Simulation summary

Crystal & Symmetry & Case & Theory & Remark & Substitution energy [eV] \\
\hline
ordered CdSe$_{0.5}$Te$_{0.5}$ & P3m1 & Cl$_{\mathrm{Se}}$ center, on 1 of 9 sublattice sites & GGA-PBEsol & doubtful & 0.3 \\
HfZrTiN3 & C2 & C substituting for N (site 2 of 3), 1 in 15 & GGA-PBEsol & - & 1.8 \\
ordered In$_{0.5}$Ga$_{0.5}$As$_{0.5}$Sb$_{0.5}$ & R3m & Be$_{\mathrm{Ga}}$ center, on 1 of 7 sublattice sites & LDA & - & 0.4 \\
nickel telluride NiTe$_2$ & C2/m & Co$_{\mathrm{Ni}}$ center, doped at 1 in 8, biaxially strained by -0.75% in the (10$\bar{1}$0) plane & MACE-MPA-0 (machine-learned potential) & doubtful: it includes the strain energy of another functional's geometry & 0.1 \\
Ga$_4$AsN$_3$ & P$\bar{4}$3m & Si$_{\mathrm{Ga}}$ center, on 1 of 16 sublattice sites & PET-OMat-S (machine-learned potential) & - & -0.6 \\
ordered Sn$_{0.25}$Ge$_{0.375}$Si$_{0.375}$ & P3m1 & Ga$_{\mathrm{Si}}$ center (site 3 of 3), on 1 of 12 sublattice sites & MACE-MPA-0 (machine-learned potential) & - & -0.2 \\
Ba2HfZrO6 & P4/mmm & Ca substituting for Ba, 1 in 6 & GGA-PBEsol & - & 0.7 \\
ordered Ta$_{0.5}$Nb$_{0.5}$Ga$_3$ & P4/mmm & Cd$_{\mathrm{Ga}}$ center (next to 8 Ga and 4 Ta), on 1 of 24 sublattice sites & PET-MAD-S 1.6 (machine-learned potential) & - & 1.1 \\